Simulation summary

Within PET-OMat-S (machine-learned potential), Ga5PAs3Sb in R3m (+2.25% uniaxial strain along [11-20]) (remark: without LO-TO splitting) is found to have an ω_max(Γ) of 335 cm⁻¹. RbCsTe in F-43m was studied in HSE06 hybrid DFT, where its calculated bandgap energy equals 2.6 eV.